hybrid DFT (HSE06) run on rhombohedral ScZnAlO₄(11-20) [R3m], slab thickness = 8.0 Å finished: theoretical bandgap = 4.77 eV
DFT (PBE) run on tetragonal InAgTe₂(1 0 0) [P-42₁m], slab thickness = 3.7 Å finished: theoretical bandgap = 0.54 eV; vs experiment: bulk InAgTe2 (chalcopyrite, I-42d): band gap 0.96 eV